gas-phase ion-pair formation e⁻ + TiCl3(OSiMe3) → TiCl3⁻ + OSiMe3⁺ (rearranged) + e⁻ by ωB97M-V//ωB97X-D3(BJ) (remark: not checked against measurements; far from the other functionals) -> thermochemical threshold energy at 0 K 8.39 eV
SiH4 adsorbed on 4H-SiC(0001), with one OH on each top Si atom, coverage 1.02 per nm², intact by r2SCAN+rVV10 (remark: not checked against measurements; an idealized termination) -> adsorption energy (negative if bound) -0.20 eV
Si–Sn bond cleavage in SiF$_3$-SnH$_3$ (a cluster model of SiGeSn) by HF in aqueous solution, plus 3 explicit H2O, etchant conc. 1 M, proceeding associatively by LC-ωPBE-D3(BJ)/SMD//B3LYP-D4 (remark: this method missed its lab check; no saddle was found, so a constrained structure stands in for it) -> Gibbs energy of the third transition state relative to the separated reactants (Si-O forms and H transfer, 25 °C) 72.2 kJ/mol
the reaction SiBrI2* → SiI2* + Br* on Si-terminated Mo3Si(110) by RPBE//rev-vdW-DF2 -> activation barrier from the adsorbed reactant 0.42 eV
removal of one bromine atom from an isolated BClBr molecule to leave BCl by B2GP-PLYP-D3(BJ)//ωB97X-D3(BJ) (remark: not checked against measurements) -> bond dissociation energy at 0 K 2.76 eV
amorphous In-Ga-Zn-O (In:Ga:Zn = 1:1:2), O atom (bonded to 1 In, 2 Ga and 1 Zn; 2.87 Å from the defect) at interstitial H (charge -1; as a hydroxyl; nearest metals Ga at 2.5 Å, In at 2.7 Å, Ga at 2.8 Å, In at 3.0 Å and Zn at 3.1 Å) by HSE06 on r2SCAN geometries (remark: such values missed their lab check; a learned potential made the glass; the structure isn't a minimum in HSE06; metals trap two of the electrons, and in HSE06 such forms are almost never as stable as charge +1; includes a lasting rearrangement of the glass) -> quadrupole coupling C_Q of ¹⁷O 2.78 MHz
gas-phase fragmentation [CoCl(OH)]⁺ → [CoCl]⁺ + OH by ωB97M-V//ωB97X-D3(BJ) (remark: not checked against measurements) -> dissociation energy at 0 K 2.62 eV
β-Si$_3$N$_4$ (No. 176), $\mathrm{B_{Si}}$, 1×10²⁰ cm⁻³ of defects in the -1 charge state, neglecting phonon-carrier scattering by PBEsol (partly with r2SCAN force constants) + T-matrix and Boltzmann transport (remark: the same calculation in r2SCAN missed its lab check on dopants that give free carriers; the defect's scattering is probably a little low; this method makes the pure crystal's conductivity far too high) -> mean phonon-defect scattering rate (2 THz) 0.12 ns⁻¹, mean phonon-defect scattering rate (3 THz) 0.87 ns⁻¹, mean phonon-defect scattering rate (4 THz) 1.7 ns⁻¹, mean phonon-defect scattering rate (6 THz) 8.6 ns⁻¹, mean phonon-defect scattering rate (8 THz) 34 ns⁻¹, mean phonon-defect scattering rate (12 THz) 60 ns⁻¹
amorphous InGaZnO4 of low density (5.24 g/cm³), O atom (bonded to 2 Ga and 1 Zn at 1.84 to 1.92 Å), defect-free, quenched sample 4 by r²SCAN (remark: such values missed their lab check; a learned potential made the glass) -> quadrupole coupling C_Q of ¹⁷O 5.31 MHz, field-gradient asymmetry η 0.22
Si(100)-(2×1), with one H on each dimer atom, etch step (*Si)2(*SiH)SiF + HF(g) → (*Si)2SiF2 + *SiH2 (HF breaking the Si-Si dimer bond; doped with P; P in place of a subsurface Si, two bonds from the site), 1.18 nm² cell by r2SCAN+rVV10 (remark: not checked against measurements; a state is metallic, and so sensitive to the k-mesh; for very heavy doping, and the dopant's effect is uncertain by about 0.1 eV) -> reaction energy (from the separated reactants to the product) -1.41 eV
short-circuited Mo(110)/Hf$_{0.5}$Zr$_{0.5}$O$_2$(001)/Mo(110) capacitor with a polar Pca2_1 film, 8 cation planes thick, ordered alloy, bcc Mo strained to fit the film, abrupt single-domain model, polarization counted from cubic fluorite, with 1/2 O removed for each outermost cation at its top interface, at the top electrode by RPBE on r2SCAN+rVV10 geometries (remark: the same calculation in r2SCAN+rVV10 missed its lab check; includes any change in the interface's bonding) -> change in the electron barrier on polarization switching (pointing away from the electrode minus toward it) 0.47 eV
amorphous Ga2O3, O atom (bonded to 3 Ga at 1.85 to 1.97 Å), defect-free, quenched sample 4 by HSE06 on r2SCAN geometries (remark: such values missed their lab check; a learned potential made the glass) -> quadrupole coupling C_Q of ¹⁷O 4.47 MHz
Cu$_3$Ba$_2$P$_4$ (No. 72), at the r2SCAN equilibrium geometry, lattice constants ordered c < a < b by PBEsol + Boltzmann transport with a constant mean free path (remark: the same calculation in r2SCAN missed its lab check) -> apparent carrier density from the size of the mean Hall coefficient at 295 K 0.670 ×10²² cm⁻³, Hall mobility at 295 K per nm of mean free path 3.21 cm²/(V s)
amorphous In-Ga-Zn-O (In:Ga:Zn = 3:1:1), Zn atom (bonded to 4 O; 3.90 Å from the defect) at interstitial H (charge -1; as H on metal; nearest metals Ga at 1.7 Å, In at 1.8 Å, Zn at 2.7 Å, In at 3.2 Å and In at 3.3 Å) by HSE06 on r2SCAN geometries (remark: such values missed their lab check; a learned potential made the glass; usually not the lowest form at this charge) -> quadrupole coupling C_Q of ⁶⁷Zn 26.1 MHz
amorphous In-Ga-Zn-O (In:Ga:Zn = 1:1:4), Zn atom (neighbours O at 1.99, 2.00, 2.01 and 2.04 Å; H at 1.70 Å; nearest metal Zn at 3.02 Å; 1.7 Å from the defect) at interstitial H (charge 0; as H on metal; nearest metals Zn at 1.7 Å, Zn at 1.7 Å, Zn at 3.3 Å, Ga at 3.4 Å and In at 3.5 Å) by r²SCAN (remark: a learned potential made the glass; the structure isn't a minimum in HSE06; this form is never the stable one in HSE06) -> net s spin on the atom (in its PAW sphere) -0.011 electrons, net p spin on the atom (in its PAW sphere) -0.004 electrons, net d spin on the atom (in its PAW sphere) 0.087 electrons
clean Si(001)-2×1, with one As atom in the nearest like top site that isn't bonded to the site, reaction Si2H6(g) → Si2H5* + H* (dissociative adsorption) at the two atoms of one dimer (bare Si and bare Si), 2.36 nm² cell by transition-state theory on r2SCAN+rVV10 (remark: this method missed its lab check on barriers) -> log10 of the rate of crossing the barrier in s⁻¹ (from the gas at 1 Torr, per free site, 400 °C) 3.9, log10 of the rate of crossing the barrier in s⁻¹ (from the gas at 1 Torr, per free site, 600 °C) 3.3, log10 of the rate of crossing the barrier in s⁻¹ (from the gas at 1 Torr, per free site, 800 °C) 3.0, log10 of the rate of crossing the barrier in s⁻¹ (from the gas at 1 Torr, per free site, 1000 °C) 2.8, log10 of the rate constant of crossing the barrier in s⁻¹ (from the adsorbed state, 400 °C) 10.4, log10 of the rate constant of crossing the barrier in s⁻¹ (from the adsorbed state, 600 °C) 10.6